| crystal | theory | remark | barrier to pass through the sheet from its deepest site [eV] |
|---|---|---|---|
| single cobalt adatom on suspended monolayer GaS without defects | HSE06+rVV10 on r²SCAN+rVV10 geometries | not checked against measurements | 1.93 |
| one V atom on free-standing monolayer 1H-MoS2 with one Mo vacancy | rev-vdW-DF2 on r²SCAN+rVV10 geometries | not checked against measurements; leaving the opening costs more | 6.04 |
| single Y atom on unsupported 1H-phase WS2 monolayer with one W atom removed | RPBE on r²SCAN+rVV10 geometries | not checked against measurements; leaving the opening costs more | 3.38 |
| isolated Ir atom on suspended defect-free single-layer 2H-WSe2, strained 6% biaxially in tension | HSE06+rVV10 on r²SCAN+rVV10 geometries | not checked against measurements | 1.89 |
| isolated N atom on a suspended pristine bilayer of hexagonal SiO2 | HSE06-D3(BJ) on r²SCAN+rVV10 geometries | r2SCAN+rVV10 missed the one such barrier measured; the atom probably desorbs more easily than it passes; a lower state that displaces an atom of the sheet isn't counted; partly strain, at r2SCAN+rVV10's lattice constant | 0.43 |
| single Ir adatom on a free-standing pristine 1H-MoTe2 monolayer | RPBE on r²SCAN+rVV10 geometries | not checked against measurements | 1.83 |
| single Rh atom on unsupported 1H-phase TaS2 monolayer with one Ta atom removed | r²SCAN+rVV10 on rev-vdW-DF2 geometries | not checked against measurements; leaving the opening costs more; noisy, as this method makes the sheet falsely magnetic | 4.18 |
| single Mo adatom on a free-standing pristine 1H-TaS2 monolayer | r²SCAN+rVV10 on rev-vdW-DF2 geometries | not checked against measurements; noisy, as this method makes the sheet falsely magnetic | 2.51 |
| one Al atom on free-standing monolayer 1H-MoSe2 with two neighbouring empty Se columns | rev-vdW-DF2 on r²SCAN+rVV10 geometries | not checked against measurements; leaving the opening costs more | 0.20 |
| single W atom on freestanding GaSe monolayer with one Se vacancy in the top Se layer | r²SCAN+rVV10 | not checked against measurements; assumes that the spin changes freely; leaving the opening costs more | 5.19 |
| single Sb atom on unsupported 1H-phase TaS2 monolayer with one Ta atom removed | rev-vdW-DF2 | not checked against measurements; leaving the opening costs more | 1.23 |
| one Pd atom on a free-standing octahedral (1T) TiS2 monolayer missing one S atom from the upper face and a nearest S atom from the lower face | rev-vdW-DF2 on r²SCAN+rVV10 geometries | not checked against measurements; the empty opening is metastable; assumes that the spin changes freely | 0.55 |
| one Mo atom on free-standing monolayer h-BN with a 21.8° tilt boundary of pentagons and heptagons, with N-N bonds | HSE06+rVV10 on r²SCAN+rVV10 geometries | not checked against measurements; the highest hop lies on one face, not in the crossing | 2.41 |
| isolated W atom on suspended defect-free single-layer 2H-WSe2, strained 2% biaxially in tension | r²SCAN+rVV10 | not checked against measurements; the top is a crossing of two electronic states; assumes that the spin changes freely; a lower state that displaces an atom of the sheet isn't counted | 3.05 |
| single Al atom on freestanding pristine monolayer 1T-PtSe2 | RPBE on r²SCAN+rVV10 geometries | not checked against measurements; may not be converged | 2.20 |
| single Au atom on unsupported 1H-phase WSe2 monolayer with one W atom removed | r²SCAN+rVV10 | not checked against measurements; leaving the opening costs more | 0.25 |
| single W atom on unsupported 1H-phase MoTe2 monolayer with one Mo atom removed | HSE06+rVV10 on r²SCAN+rVV10 geometries | not checked against measurements; leaving the opening costs more | 7.79 |
| one Mn atom on free-standing pristine monolayer GaSe | r²SCAN+rVV10 | not checked against measurements | 1.18 |
| isolated Ru atom on suspended defect-free single-layer 2H-WSe2, strained 4% biaxially in tension | rev-vdW-DF2 on r²SCAN+rVV10 geometries | not checked against measurements | 1.17 |
| single manganese adatom on suspended monolayer InSe without defects | HSE06+rVV10 on r²SCAN+rVV10 geometries | not checked against measurements; the top is a crossing of two electronic states; may not be converged | 0.61 |
| single Cd atom on freestanding graphene with a double vacancy | r²SCAN+rVV10 | not checked against measurements | 2.04 |
| one Pt atom on substrate-free monolayer 1H-MoS2 with a Mo-centred vacancy including three of its first-shell S atoms (cut from the top face) | HSE06+rVV10 on r²SCAN+rVV10 geometries | not checked against measurements; leaving the opening costs more | 2.04 |
| one Hf atom on free-standing monolayer GaS with one S vacancy in the upper face | rev-vdW-DF2 on r²SCAN+rVV10 geometries | not checked against measurements; assumes that the spin changes freely; leaving the opening costs more | 3.48 |
| single Re atom on unsupported 1H-phase TaS2 monolayer with one Ta atom removed | r²SCAN+rVV10 on rev-vdW-DF2 geometries | not checked against measurements; the top is a crossing of two electronic states; leaving the opening costs more; noisy, as this method makes the sheet falsely magnetic | 6.02 |
| one V atom on a free-standing octahedral (1T) SnS2 monolayer missing one S atom from the upper face and a nearest S atom from the lower face | RPBE on r²SCAN+rVV10 geometries | not checked against measurements; may not be converged; assumes that the spin changes freely; a lower state that displaces an atom of the sheet isn't counted | 1.51 |
| single Pt atom on free-standing monolayer 1H-MoTe2 with one Te of the top layer substituted by O | HSE06+rVV10 on r²SCAN+rVV10 geometries | not checked against measurements | 1.51 |
| single Ru atom on freestanding pristine monolayer 1T-PtSe2 | rev-vdW-DF2 on r²SCAN+rVV10 geometries | not checked against measurements; may not be converged | 1.42 |
| single gold adatom on suspended monolayer GaSe without defects | rev-vdW-DF2 on r²SCAN+rVV10 geometries | not checked against measurements; may not be converged | 1.49 |
| one Au atom on substrate-free monolayer 1H-WS2 with a W-centred vacancy including three of its first-shell S atoms (cut from the top face) | r²SCAN+rVV10 | not checked against measurements; leaving the opening costs more | 0.56 |
| one zirconium atom on an unsupported 1T-phase SnS2 monolayer with one sulfur vacancy on the upper side | r²SCAN+rVV10 | not checked against measurements; may not be converged; the highest hop lies on one face, not in the crossing; a lower state that displaces an atom of the sheet isn't counted | 3.01 |
| one Ga atom on free-standing monolayer 1H-MoS2 with a vacancy of one Mo and three of its S neighbours (cut from the upper face) | HSE06+rVV10 on r²SCAN+rVV10 geometries | not checked against measurements; leaving the opening costs more | 0.78 |
| lone Hf atom on free-standing graphene with a triangular tetravacancy (central C and its three neighbours missing) singly H-terminated at its 6 rim sites | rev-vdW-DF2 on r²SCAN+rVV10 geometries | not checked against measurements; assumes that the spin changes freely; leaving the opening costs more; a lower state that displaces an atom of the sheet isn't counted | 0.30 |